First-principles data

Compound & Space group & Theory & Spin splitting ΔE$_{VB}$ [meV] & Valence-band spin-splitting coefficient α [eV Å] & Spin splitting Δ$_{CB}$ [meV] \\
\hline
NaBaAgSnSe$_4$ & I$\bar{4}$, #82 & r2SCAN+SOC & 5 & 0.16 & 0.00 \\